We ran rev-vdW-DF2 on the band of the antisymmetric deformation of SiH3 bonded to Si (2 modes per cell) at the reacting site after the step Si2H6(g) → Si2H5* + H* (at the two atoms of one dimer (bare Si and bare Si)) on Si (001) (2×1 phase, H-capped elsewhere) (2.4 nm² cell) (remark: not checked against measurements; the product may have lower forms) and found that its infrared intensity I⊥ (per cell, field perpendicular to the surface plane) is 36 km/mol.

We ran r2SCAN+rVV10 on the band of the O-H stretch of hydrogen-bonded OH bonded to Si (the 2nd highest in wavenumber of 3 such; one mode per cell) at the reacting site before the step O-H* + O-Hf(C5H5)(NMe2)2* → (O)2Hf(C5H5)(NMe2)* + HNMe2 (earlier: HfCp(NMe2)3 binds at O-H and loses NMe2 as HNMe2) on amorphous SiO₂ with 4.1 OH/nm² (1.5 nm² cell) (remark: not checked against measurements; one small patch, and a learned potential made the glass) and found that its infrared intensity I⊥ (per cell, field perpendicular to the surface plane) is 2.6 km/mol.

We ran r2SCAN+rVV10 on the band of the rock of CH3 bonded to C (the 2nd highest in wavenumber of 3 such; 2 modes per cell) at the reacting site after the step N-H* + Hf(NEtMe)4 → N-Hf(NEtMe)3* + HNEtMe on β-Si₃N₄(0001) with 6.0 NH₂/nm² and 6.0 NH/nm² (1.5 nm² cell) (remark: not checked against measurements; the product may have lower forms) and found that its infrared intensity I⊥ (per cell, field perpendicular to the surface plane) is 1.5 km/mol.